DFT results

| Crystal | Space group | Theory | Average DOS within approximately ±0.4 eV of the Fermi level [states/eV per atom] | Enthalpy of mixing ΔH_mix from the Pm end members RuPd₃Ge₄ and RuPd₃Si₄ [meV per atom] |
|---|---|---|---|---|
| RuPd₃Si₃Ge | Pm, no. 6 | DFT (r2SCAN) | 0.274 | 14.21 |